Calculated properties

formula; symmetry; case; functional; calculated energy gap [eV]
RbKNaAs; P63mc; on the lattice of RbKNaSb; r2SCAN0; 1.2